Calculated properties

Crystal  System  Method  Remark  Initial-state Si 2p core-level shift (CLS) in binding energy vs. pristine bulk, mean over 3 atoms 2.6 Å from the defect centre [eV]  Si 2p EB(defective) − EB(pristine) in the initial-state picture for an atom 3.0 Å from the defect centre [eV]  Initial-state Si 2p core-level shift (CLS) in binding energy vs. pristine bulk, mean over 2 atoms 3.1 Å from the defect centre [eV]  Initial-state Si 2p core-level shift (CLS) in binding energy vs. pristine bulk, mean over 5 atoms 3.9 Å from the defect centre [eV]  Initial-state Si 2p core-level shift (CLS) in binding energy vs. pristine bulk, mean over 3 atoms 4.6 Å from the defect centre [eV]  Initial-state Si 2p core-level shift (CLS) in binding energy vs. pristine bulk, mean over 3 atoms 5.1 Å from the defect centre [eV]
Si  B at a substitutional site neighboring Pt at a substitutional site, charge +1  DFT-r2SCAN  such values missed their lab check; one k-point can split like atoms by about 0.3 eV; the frozen core may make Si's shifts 10 to 20% too large  0.31  0.77  0.71  0.15  0.24  0.31